| Compound | System | Method | Remark | Quadrupole coupling C_Q of ¹⁷O [MHz] |
|---|---|---|---|---|
| a-InGaZnO4 model prepared by cooling at 270 K/ps | O atom (bonded to 2 Ga and 2 Zn; 3.96 Å from the defect) at an O vacancy holding one H (charge -1; as H on metal; the missing O was bonded to 2 In, 1 Ga and 1 Zn; nearest metals In at 1.9 Å, Ga at 1.9 Å, Zn at 2.0 Å, In at 2.7 Å and Ga at 3.6 Å) | LAK on r2SCAN geometries | such values missed their lab check; a learned potential made the glass; it may ionize in a larger cell; metals trap two of the electrons, and in HSE06 such forms are almost never as stable as charge +1 | 2.76 |